At the PBEsol level, CuAgHgSiSe2Te2 (Aem2) (remark: doubtful: the cell and its end members may not have kept one structure) shows a ΔE_mix vs. Aem2 Cu2HgSiSe2Te2 and Aem2 Ag2HgSiSe2Te2 of -11.00 meV per atom.